Computed values

| formula | space group | system | method | result |
|---|---|---|---|---|
| Sr$_{2}$TaN$_{3}$ | #15 | - | r²SCAN | lowest formation energy of an A$_{B}$ + B$_{A}$ antisite defect pair 3.91 eV |
| orthorhombic copper niobate | - | - | r2SCAN+U | max. atomic moment 0.74 μB; magnetisation μ$_{0M}$ 0.00 T; energy of the lowest non-ferromagnetic order relative to the ferromagnetic state -3 meV per magnetic atom |
| Cu8Ge | I4/mmm | - | PBEsol | magnetic moment per atom 0.00 μB/atom |
| Mg$_{3}$SeS$_{2}$ | #164 | (01$\bar{1}$2) slab | r²SCAN | ionization potential (IP) 5.21 eV |
| Cu$_{2}$CdSiSe$_{3}$S | #8 | - | r²SCAN | calculated smallest direct band-gap energy E$_{g}$,dir 0.92 eV |
| diyttrium carbide electride | - | - | optB86b-vdW | mass density 4.67 g/cm³ |
| Rb4BaI6 | R-3c | (11-20) surface | r2SCAN+rVV10 | ionization potential (IP) 5.81 eV |
| Y$_{2}$FeCrO$_{6}$ | #14 | (010) slab | r2SCAN+U | surface energy per unit area 1.55 J m⁻² |